First-principles data

r²SCAN run on Mn2RuGe (manganese ruthenium germanide) (F-43m, no. 216) finished: density = 8.71 g/cm³, energy above competing phases = 33 meV/atom, cohesive energy = 4.38 eV/atom, states at Fermi level = 0.64 per eV per atom
r²SCAN run on Li3Mn2As2 (P4mm) finished: density = 4.24 g/cm³, cohesive energy = 2.99 eV/atom, states at Fermi level = 0.05 per eV per atom
r2SCAN+rVV10 run on P2Te3 (P21), no spin finished: density = 4.80 g/cm³, cohesive energy = 2.78 eV/atom
r²SCAN run on intermetallic Y2Co3In (P63/mmc, no. 194) finished: density = 7.21 g/cm³, energy above competing phases = 122 meV/atom, cohesive energy = 4.31 eV/atom, states at Fermi level = 0.43 per eV per atom
r²SCAN run on MoBe4C3 (P63/mmc) finished: density = 4.62 g/cm³, energy above competing phases = 0 meV/atom, cohesive energy = 5.72 eV/atom
GGA-PBE run on NbNa4O4Cl (P-1, no. 2) finished: density = 3.14 g/cm³, energy above competing phases = 52 meV/atom, cohesive energy = 4.61 eV/atom
r²SCAN run on Ti2VSb (titanium vanadium antimonide) (P42/mmc, no. 131) finished: density = 6.57 g/cm³, energy above competing phases = 29 meV/atom, cohesive energy = 4.53 eV/atom, states at Fermi level = 1.07 per eV per atom
r²SCAN run on Li2WS4 (lithium tungsten sulfide) (I-4, no. 82) finished: density = 3.30 g/cm³, energy above competing phases = 78 meV/atom, cohesive energy = 4.24 eV/atom
r2SCAN+rVV10 run on CsEuF3 (cesium europium fluoride) (Pm-3m, no. 221) finished: density = 5.31 g/cm³, energy above competing phases = 34 meV/atom, cohesive energy = 4.79 eV/atom, states at Fermi level = 0.18 per eV per atom
GGA-PBE run on KLu3Au2O6 (potassium lutetium gold oxide) (R-3m, no. 166) finished: density = 9.16 g/cm³, energy above competing phases = 78 meV/atom, cohesive energy = 5.55 eV/atom
r²SCAN run on Mg2VO3 (Cm) finished: density = 4.29 g/cm³, energy above competing phases = 20 meV/atom, cohesive energy = 5.48 eV/atom
r2SCAN+U run on NaV2F6 (sodium vanadium fluoride) (P-31c, no. 163) finished: density = 3.68 g/cm³, energy above competing phases = 19 meV/atom
r2SCAN+D4 run on (C4H6O2)(Cl2) (P-1, no. 2) finished: density = 1.64 g/cm³
r²SCAN run on LiYAs2 (lithium yttrium arsenide) (P21/m, no. 11), no spin finished: density = 5.16 g/cm³, cohesive energy = 4.01 eV/atom, states at Fermi level = 0.09 per eV per atom
r²SCAN run on ThNiB4 (thorium nickel boride) (P4/mmm, no. 123) finished: density = 8.72 g/cm³, energy above competing phases = -32 meV/atom, cohesive energy = 6.53 eV/atom, states at Fermi level = 0.24 per eV per atom
GGA-PBE run on PrOs4B4 (praseodymium osmium boride) (P42/n, no. 86) finished: density = 13.43 g/cm³, energy above competing phases = -37 meV/atom, states at Fermi level = 0.76 per eV per atom